DFT-PBEsol run on MgAg2SiS4(100) (I-42m), 13.7-Å-thick slab finished: valence band maximum below the vacuum level = 6.3 eV
HSE06+D3(BJ) run on VSn2PtS8 (Cm), sheet, 2 layers (remark: doubtful: this k-mesh is coarse for a metal) finished: valence band maximum below the vacuum level = 6.7 eV
DFT-HSE06 run on germanium diiodide (GeI2) (R-3m), 2D form, layer number N = 1 finished: valence band maximum below the vacuum level = 6.3 eV
DFT-HSE06 run on InAl3As3Sb(11-20) (P3m1), 6.2-Å-thick slab finished: valence band maximum below the vacuum level = 5.6 eV